Task: estimate the HSE06 on r2SCAN geometries result for a Zn atom (neighbours O at 1.89, 1.97 and 2.02 Å; H at 1.65 Å; nearest metal Ga at 3.16 Å; 1.65 Å from the defect) at interstitial H (charge -1; as H on metal; nearest metals Zn at 1.7 Å, In at 1.9 Å, Ga at 3.1 Å, Ga at 3.4 Å and Zn at 3.4 Å) in a-InGaZnO4 at a low density of 5.53 g/cm³ (remark: such values missed their lab check; a learned potential made the glass; usually not the lowest form at this charge).
Answer: ⁶⁷Zn NMR quadrupolar coupling parameter C_Q 15.0 MHz and quadrupolar asymmetry 0.73